bare Mo(110), reaction [C5H14NSi]* + Mo(MeCp)(CO)2(NO) → MeCp* + [C5H14NSi]Mo(CO)2(NO)* (Mo(MeCp)(CO)2(NO) = dicarbonyl(methylcyclopentadienyl)(nitrosyl)molybdenum) at a full inhibitor layer of (dimethylamino)trimethylsilane (bound by SiMe3(NMe2) → SiC5H14N* + ½ H2; 2.0 per nm²), 1.54 nm² cell / optB88-vdW//r²SCAN+rVV10 (remark: not checked against measurements; from a constrained structure, not a true saddle) / transition-state energy (relative to the separated reactants): 1.59 eV / activation barrier (from the adsorbed state): 2.25 eV
a-HfO2 slab with 6.7 surface OH per nm², reaction [C5H7O2]* + HfCp2Me2 → Me* + [C5H7O2]Hf(C5H5)2Me* (HfCp2Me2 = bis(cyclopentadienyl)dimethylhafnium) at a full inhibitor layer of acetylacetone (enol) (bound by Hacac + OH* → C5H7O2* + H2O; 3.3 per nm²), less one molecule per cell,, lateral cell area: 1.19 nm² / r²SCAN+rVV10 (remark: not checked against measurements; an unconfirmed saddle; one patch of a glass that a learned potential made) / transition-state energy (relative to the separated reactants): 0.83 eV / activation barrier (from the adsorbed state): 1.45 eV
a-Al2O3 slab with 7.2 surface OH per nm², reaction O-H* + Ru(tmm)(CO)3 → O-Ru(CO)3(tmm·H)* (Ru(tmm)(CO)3 = tricarbonyl(trimethylenemethane)ruthenium) at a full inhibitor layer of acetylacetone (enol) (bound by Hacac + OH* → C5H7O2* + H2O; 3.6 per nm²), less one molecule per cell,, lateral cell area: 1.11 nm² / HSE06-D3(BJ)//r²SCAN+rVV10 (remark: not checked against measurements; an unconfirmed saddle; one patch of a glass that a learned potential made; the slab has a lower form) / transition-state energy (relative to the separated reactants): 1.57 eV / activation barrier (from the adsorbed state): 2.04 eV / shift of the transition-state energy by the inhibitor (inhibited less uninhibited surface, each at its best site): 0.92 eV
borophosphosilicate glass with three B and two P to 14 Si (modelled as Si28B6P4O75), reaction Si-O + H2 → Si-H + H-O of one molecule with one Si-O bond, at one 1.62 Å bond picked as typical, with the attacked Si bonded to 4 O, and the leaving O to 2 Si at an angle of 143° to the bond / r²SCAN on r²SCAN+rVV10 geometries (remark: barely checked against measurements; the glass is a bond-switching model; probably about 0.2 eV too low, to judge by coupled cluster on molecules; a higher saddle may lie on the way) / transition-state energy (relative to the free gas and the empty glass): 2.80 eV / activation barrier (from the molecule's lowest state beside the bond): 2.70 eV